Computed values

r2SCAN predicts that TiAl (P4/mmm) (L10 structure, in uniaxial strain normal to (001), lateral lattice held) (remark: run without spin, though a magnetic state lies lower at the highest stress; past the first instability in r2SCAN) has a shortest Al-Al distance (among the unstrained crystal's neighbours, at the highest stress) of 2.81 Å and a longest Al-Al distance (among the unstrained crystal's neighbours, at the highest stress) of 2.81 Å.